V_O with 2 added H near the a-SiO2/a-InGaZnO4 interface, 1.3 angstroms inside the InGaZnO4 (amorphous) from interface 1 | DFT-HSE06 (remark: one site in one model; shallow levels aren't counted; the passivant doesn't stay bonded at the defect; includes a wider rearrangement of the stack) | thermodynamically stable charge state with E_F at the valence band maximum of amorphous InGaZnO4 4 e | equilibrium charge state at E_F = E_C in a-InGaZnO4 2 e
V_O defect in the interface region of a-Al2O3 on a-InGaZnO4, d = 5.1 Å from interface 2 into a-InGaZnO4, first shell 2 In / 2 Zn | HISS (remark: one site in one model; shallow levels aren't counted; includes a wider rearrangement of the stack; a lower structure may be missing) | thermodynamically stable charge state with E_F at the valence band maximum of amorphous InGaZnO4 2 e | equilibrium charge state at E_F = E_C in a-InGaZnO4 0.00 e